DFT results

Crystal; System; Functional; Remark; out-of-plane IR intensity per cell [km/mol]
pristine Ir(111); "band of the antisymmetric C-H stretch of CH2 bonded to C and Zn (mixed with the antisymmetric C-H stretch of CH3 bonded to C; one mode per cell) at the reacting site after the step ZnEt2 → ZnEt* + Et*, cell area 1.0 nm²"; DFT-PBEsol; "not checked against measurements; the product may have lower forms"; 0.0